DFT results

* Na₃Ag₃Sb₂ in R-3m, #166: GW (G₀W₀@r2SCAN) calculated electronic band gap 0.7 eV